{"compound": "TaPt4", "space_group": "C2/m, No. 12", "method": "HSE", "density of states within about 0.4 eV of the Fermi energy [states/eV per atom]": 0.726}
{"compound": "Rb2K2CdP2", "space_group": "R-3m, No. 166", "system": "substitutional strontium on the rubidium site, 1 in 8", "method": "PET-OMat-S (machine-learned potential)", "energy of substitution [eV]": -0.63}